| Compound | Case | Theory | Remark | Cl 2p3/2 XPS chemical shift referenced to the Cl atom bonded to H in the free HCl molecule [eV] |
|---|---|---|---|---|
| silanol-terminated SiO2 (α-cristobalite, (101) face) with 4.9 single ≡Si–OH sites per nm² | Cl atom (in Cl3HMoO2; bonded to Mo; accepting 2 H bonds from O; one of 2 alike) of the adsorbed product of the step O-MoCl4* + H2O2 → O-MoCl3(OOH)* + HCl (earlier: MoCl5 binds at O-H and loses Cl as HCl), at a coverage of 0.61/nm² | HSE06 ΔSCF on r2SCAN+rVV10 geometries | not checked against measurements; the product may have lower forms | -2.72 |